Calculated properties

rock-salt titanium carbide (Fm-3m), +1.5% strain applied along the [001] axis by TM -> c-axis resistivity–mean free path product 22.22 10⁻¹⁶ Ω m², strain energy Es 3.146 meV per atom, σ (uniaxial, tension positive) 7.136 GPa
cobalt palladium phosphide CoPdP (P4/nmm) by RPA@r2SCAN -> formation enthalpy -0.51 eV/atom